Computed values

We ran DFT-r2SCAN on a Ta substitutional on Si in 4H-silicon carbide (P6_3mc) (4H polytype, charge +1, on the Si site with 4 C at 1.88 to 1.89 Å, atom: C with 3 Si at 1.88 to 1.89 Å and 1 Ta at 2.02 Å, 2.0 Å from the defect) and found that its ground-state Bader charge of C is -2.44 e and its C Bader charge variation ΔQ with respect to the perfect lattice is 0.29 e.

We ran LC-ωPBE-D3(BJ)/SMD//B3LYP-D4 with no outer waters on the aqueous binding of C7H3NO4²⁻ to [Cu(H2O)6]²⁺ yielding [Cu(C7H3NO4)(H2O)2] + 4 H2O (ligand, in any protonation state: dipicolinate) (remark: the same calculation in ωB97M-V/SMD missed its lab check; the method's mean absolute error on like measurements is 8.8 log units) and found that its log K for binding at 25 °C is 29.1.

When a homonuclear pair of neutral sodium atoms in isolation (lowest electronic state found, relative to the separate atoms) is calculated with scalar-relativistic MP2 (remark: not checked against measurements), the V(r = 1.4 Å) is 5.841 eV, the V(r = 1.5 Å) is 4.022 eV, the V(r = 1.6 Å) is 2.835 eV, the V(r = 1.8 Å) is 1.447 eV, the V(r = 2 Å) is 0.669 eV and the V(r = 2.2 Å) is 0.169 eV.

When the reaction butanal → C4H7O* + H* (by C-H scission) on bare Co(0001) (0.84 nm² cell, gas at 10 Pa) is calculated with transition-state theory on optB88-vdW//r2SCAN+rVV10 (remark: r2SCAN+rVV10 missed its lab check on sticking probabilities), the kB T² d ln k/dT for the reaction from the adsorbed state at 250 °C is 0.09 eV, the log10 k_fwd (k_fwd in s⁻¹, adsorbed reactant) at 250 °C is 12.1, the log10(k_rev/s⁻¹) at 250 °C is 8.2 and the log10 of the reactive sticking coefficient at 250 °C is 0.0.

When the reaction C2H5S* → C2H4 + SH* at a full inhibitor layer of diethyl sulfide (bound by Et2S → C2H5S* + C2H5*; 2.7 per nm²) on clean W(110) (1.48 nm² cell) is calculated with transition-state theory on optB88-vdW//r2SCAN+rVV10 (remark: r2SCAN+rVV10 missed its lab check on layers' densities and losses; a higher saddle may lie on the way; with estimated vibrations), the log10 of the forward rate constant in s⁻¹ at 250 °C is 0.6.

We ran DFT-r2SCAN on the Ta-decorated Σ5 (210)[001] symmetric tilt grain boundary in bcc Mo (substituting for Mo, 1.13 solute atoms per nm²) and found that its shortest tantalum-molybdenum distance is 2.76 Å, its tantalum solute charge by Bader partitioning is 0.68 e and its increase in normal expansion over the pure, solute-free grain boundary is 0.01 Å.

When the reaction SiHF3* → SiF3* + H* on Si-terminated tetragonal MoSi2(112) is calculated with harmonic transition-state theory on RPBE//rev-vdW-DF2, the lg(k_fwd/s⁻¹) at 200 °C is 3.5, the lg(k_fwd/s⁻¹) at 300 °C is 4.9, the lg(k_fwd/s⁻¹) at 400 °C is 5.9, the log₁₀(k_−1/s⁻¹), reverse step, per site with θ = 1 for each reacting adsorbate, T = 300 °C is -2.9 and the common logarithm of the reaction probability per molecule striking the surface from the gas at 300 °C is -11.3.

When the reaction Si-N + HF → Si-F + H-N of one molecule with one Si-N bond in amorphous phase of Si2N2O (at one 1.75 Å bond picked as typical, with the attacked Si bonded to 2 O and 2 N, and the leaving N to 3 Si at angles of 131° and 132° to the bond) is calculated with r2SCAN+rVV10 (remark: a learned potential made the glass), the change in zero-point energy on forming the prereaction complex from the gas-phase molecule and the empty glass is 0.07 eV and the ΔZPE of reaction (vs. free molecule + bare glass) is 0.14 eV.

When Cu diffusing interstitially in rhombohedral lanthanum aluminate (path: the lowest for long-range travel, charge +1) is calculated with DFT-HSE06 (remark: an unconfirmed saddle; not checked against measurements), the E_mig is 1.19 eV.

When gaseous MoCl2(PMe3)⁻ (sextet, anion of: dichloro(trimethylphosphine)molybdenum) is calculated with r2SCAN-D4//ωB97X-D3(BJ) (remark: a ground state's spin is unsure), the change in electronic energy from sextet to quartet is 0.01 eV.

When the dissociation of gaseous (MgBr2)2 into its monomers is calculated with ωB97M-V//ωB97X-D3(BJ) (remark: not checked against measurements), the bond dissociation energy at 0 K is 1.61 eV.

We ran r2SCAN on r2SCAN+rVV10 geometries on one Ar atom in a-SiOCN (11 at.% H, Si40O40N18C10H14 supercell) (at one cell's bottleneck, in a ring of 9 Si, 2 C, 4 N and 3 O atoms, centred 1.92 Å from the nearest atom of the undisturbed glass, closest contact Ar to H 2.41 Å) (remark: not checked against measurements; the glass is a bond-switching model) and found that its activation energy for permeation, from the gas phase to the top of the easiest path through the glass is 1.44 eV and its overall diffusion barrier along the optimal minimum-energy path (MEP) through the glass, referenced to the lowest-energy site is 1.53 eV.

We ran a collision-limit estimate on PBE0-D3(BJ) on the gas-phase reaction PdMe2(tmeda) → PdMe2 + tmeda (tmeda: tetramethylethylenediamine) (remark: not checked against measurements) and found that its upper limit of log10 k∞ (k∞ in s⁻¹) at 200 °C is 1.9, its upper limit of log10 k∞ (k∞ in s⁻¹) at 300 °C is 5.0 and its upper limit of log10 k∞ (k∞ in s⁻¹) at 400 °C is 7.2.

When a Zn atom (neighbours O at 1.97, 2.00 and 2.01 Å; H at 1.72 Å; nearest metal Zn at 2.77 Å; 1.72 Å from the defect) at interstitial H (charge -1; as H on metal; nearest metals Zn at 1.7 Å, Zn at 1.8 Å, Ga at 3.0 Å, Ga at 3.0 Å and Zn at 3.2 Å) in InGaZnO4 (amorphous) is calculated with HSE06 on r2SCAN geometries (remark: such values missed their lab check; a learned potential made the glass; usually not the lowest form at this charge), the C_Q (e²qQ/h) of ⁶⁷Zn is 32.0 MHz and the ηQ is 0.36.

When inward diffusion of S at the Rh(111) surface (1.8 S atoms/nm², from its most stable site on the surface to that up to 2.15 Å deep) is calculated with rev-vdW-DF2 + harmonic transition-state theory (remark: not checked against measurements; the saddle leads to a state with a displaced host atom), the log₁₀ k (T = 200 °C, k in s⁻¹) is -15.6, the log₁₀ k (T = 300 °C, k in s⁻¹) is -10.7 and the log₁₀ k (T = 400 °C, k in s⁻¹) is -7.2.

We ran r2SCAN+rVV10 on Sn-doped m-ZrO2 (P21/c), 37.5 cat% Sn (stress-free, one quasi-random Zr20Sn12O64 cell) (remark: not checked against measurements; the monoclinic phase is strongly distorted) and found that its average high-frequency dielectric constant ε∞ is 4.64.

We ran DFT-r2SCAN on Zr at the [1-210](10-12) STGB in hcp Ru (tilt axis [1-210], boundary plane (10-12)) (one solute atom per 0.69 nm²) (remark: this method missed its lab check) and found that its segregation energy at the most stable site, relative to a substitutional site in bulk Ru (negative = favorable segregation) is -1.01 eV.

When the reaction C4H10N* + H2O → BuNH2 + OH* at a full inhibitor layer of butylamine (bound by BuNH2 → C4H10N* + ½ H2; 6.1 per nm²) on bare Cu(111) (1.48 nm² cell, gas at 10 Pa) is calculated with transition-state theory on rev-vdW-DF2//r2SCAN+rVV10 (remark: r2SCAN+rVV10 missed its lab check on layers' densities and losses; an unconfirmed saddle; with estimated vibrations), the log₁₀ of the net reaction rate per surface site (s⁻¹) at 150 °C, side reactions ignored is -2.6, the log₁₀ of the net reaction rate per surface site (s⁻¹) at 250 °C, side reactions ignored is -1.5, the log₁₀ of the net reaction rate per surface site (s⁻¹) at 350 °C, side reactions ignored is -0.7 and the log₁₀ of the net reaction rate per surface site (s⁻¹) at 450 °C, side reactions ignored is -0.1.

We ran PBE0-D3(BJ)//ωB97X-D3(BJ) on the gas-phase dissociative electron attachment e⁻ + ZnCl(O2CH) → ZnCl⁻ + O2CH (remark: not checked against measurements) and found that its thermochemical reaction threshold ΔE(0 K) is 2.14 eV.

When the aqueous cleavage of the Si-N bond of Si(OH)3-NHSiH3 (a cluster model of silicon nitride) by H2SO4 (3 further explicit waters, etchant at 1 mol/L, its parts already together, associative path) is calculated with LC-ωPBE-D3(BJ)/SMD//B3LYP-D4 (remark: this method missed its lab check), the ΔG of the reactant complex vs. separated reactants (25 °C) is 6.1 kJ mol⁻¹, the ΔG‡(TS1) vs. separated reactants (Si–O formation, 25 °C) is 29.6 kJ mol⁻¹, the ΔG(INT) vs. separated reactants (adduct, 25 °C) is -0.2 kJ mol⁻¹, the ΔG_TS2 relative to the free reactants (Si-N breaking, T = 25 °C) is 23.7 kJ mol⁻¹ and the relative Gibbs energy of the post-reaction complex (25 °C, separated reactants as zero) is -41.8 kJ mol⁻¹.

We ran LAK on r2SCAN geometries on an H atom (neighbours Zn at 1.75 Å (which has 3 O), Ga at 1.88 Å (4 O); nearest O at 2.55 and 2.59 Å; H at 1.77 Å) with the most spin in its sphere at an O vacancy holding two H (charge +1; as two H on metals; the missing O was bonded to 2 Ga and 1 Zn; nearest metals Zn at 1.8 Å, Ga at 1.9 Å, Ga at 2.2 Å, Ga at 3.0 Å and Ga at 3.3 Å) in amorphous Ga-Zn oxide (Ga:Zn = 2:1) (remark: a learned potential made the glass; the structure isn't a minimum in HSE06; this form is never the stable one in HSE06) and found that its s-orbital spin population in the atom's PAW sphere is 0.178 electrons.

When the reaction O-H* + Ru(tmm)(CO)3 → O-Ru(CO)3(tmm·H)* (Ru(tmm)(CO)3 = tricarbonyl(trimethylenemethane)ruthenium) at a full inhibitor layer of tris(dimethylamino)(methyl)silane (bound by SiMe(NMe2)3 + H* → SiC5H15N2* + C2H7N; 0.7 per nm²) on methylated amorphous SiO2 (a model of SiOCH), with 2.8 Si-CH3 and 1.4 OH per nm² (1.45 nm² cell, gas at 10 Pa) is calculated with transition-state theory on r2SCAN+rVV10 (remark: not checked against measurements; one patch of a glass that a learned potential made; the slab may have a lower form; with estimated vibrations), the log10 of the pre-exponential factor for the reaction from the adsorbed state in s⁻¹ at 250 °C is 13.1 and the log10 k_fwd (k_fwd in s⁻¹, adsorbed reactant) at 250 °C is -3.8.

When Cu diffusion along the Σ3 (112)[1-10] symmetric tilt grain boundary in fcc Al is calculated with RPBE (remark: the same calculation in r2SCAN missed its lab check), the Q along [1-10] (formation + migration) is 0.66 eV and the Q along [11-1] (formation + migration) is 1.21 eV.

We ran ωB97M-V//ωB97X-D3(BJ) on the gas-phase dissociation MoCpCl(CO)2⁺ → MoCpCl(CO) + CO⁺ (remark: not checked against measurements) and found that its dissociation energy D_0 is 8.57 eV.